DFT results

MgNbO3(10-14) surface (No. 161) | r2SCAN | surface energy per unit area 1.3 J/m2
Ba4SrGe3(001) surface (No. 140) | PBEsol | surface energy per unit area 0.5 J/m2